Compound  Symmetry  System  Functional  Remark  Result
Ni2Al3  P-3m1  N trapped at a vacancy of Al, the lowest of the inequivalent Al sites, N next to 4 Al, one Ni atom moved from its own site to a site of Al  RPBE on rescaled r2SCAN geometries  not checked against measurements; the lowest interstitial has a host atom off its site, which may take a high barrier to reach; in the undisturbed crystal it would dissolve less, bind to vacancies more strongly and perhaps move faster; includes the vacancy's move to another kind of site  interstitial N–vacancy binding energy without zero-point correction (positive = attractive) 0.80 eV; trapping energy of interstitial nitrogen at the vacancy (positive if trapping is favourable, including r2SCAN zero-point energy) 0.80 eV
Au  Fm-3m  N trapped at a vacancy, N next to 3 Au  r2SCAN  not checked against measurements  interstitial N–vacancy binding energy without zero-point correction (positive = attractive) 0.11 eV; interstitial N–vacancy binding energy including zero-point energy (positive = attractive) 0.12 eV
cubic titanium carbide (TiC)  Fm-3m, no. 225  N trapped at a vacancy of C, N at a site neighboring 6 Ti  r2SCAN  not checked against measurements; the lowest interstitial has a host atom off its site, which may take a high barrier to reach; in the undisturbed crystal it would dissolve less, bind to vacancies much more strongly and perhaps move faster  interstitial N–vacancy binding energy without zero-point correction (positive = attractive) 4.20 eV; interstitial N–vacancy binding energy including zero-point energy (positive = attractive) 4.21 eV